{"formula": "β-GaAlO3", "case": "neutral aluminum-on-gallium antisite defect, 30-atom cell, from the pure elements", "xc": "GGA-PBEsol", "formation energy [eV]": -2.9}
{"formula": "GaSc5N6", "sg": "P-6m2", "case": "neutral scandium-site vacancy (site 2 of 3), 36-atom cell, from the pure elements", "xc": "r2SCAN meta-GGA", "formation energy [eV]": 10.5}
{"formula": "MgZn4O5", "sg": "R3m", "case": "neutral O vacancy (site 2 of 5), 30-atom cell, from the pure elements", "xc": "GGA-PBE", "formation energy [eV]": 3.7}
{"formula": "GeSi3O8", "sg": "Cmmm", "case": "neutral silicon-site vacancy (site 2 of 2), 24-atom cell, from the pure elements", "xc": "AM05", "remark": "doubtful: it includes the strain energy of another functional's geometry", "formation energy [eV]": 13.9}